HISS+SOC gives the (001) surface of Hf2PtGa2 (C2/m) (8.6 Å film) a work function of 4.0 eV.
r2SCAN predicts that the O3Sr2Zn (001) surface (C2/c) (slab thickness = 11.8 Å) has an electron affinity of 2.0 eV.